First-principles data

According to LDA, a sheet of Zr2S2SeTe (on the lattice of Mo2S2SeTe) has a density of states within about 0.2 eV of the Fermi energy of 0.810 states/eV per atom.
According to PBEsol, a nanosheet of MoSeTe (under an in-plane biaxial strain of -1.5%) (remark: doubtful) has a density of states within about 0.2 eV of the Fermi energy of 0.195 states/eV per atom.
According to r2SCAN, Nb2CGe MAX phase (P6_3/mmc) has a density of states within about 0.2 eV of the Fermi energy of 0.335 states/eV per atom.
At the LDA level, TiMoCr2C2 (P4mm) shows a density of states within about 0.2 eV of the Fermi energy of 0.640 states/eV per atom.